formula & system & functional & remark & defect correlation energy U_eff [eV] \\
\hline
N on O's site in amorphous InGaZnO4 of low density (5.53 g/cm³) & at an O site originally bonded to Ga at 1.87 Å, In at 2.11 Å, In at 2.24 Å, In at 2.42 Å & r2SCAN & a learned potential made the glass; not checked against measurements, and a related check on crystals missed; a single hole may be bound too weakly; one site in one model; includes a lasting rearrangement of the glass & -0.57 \\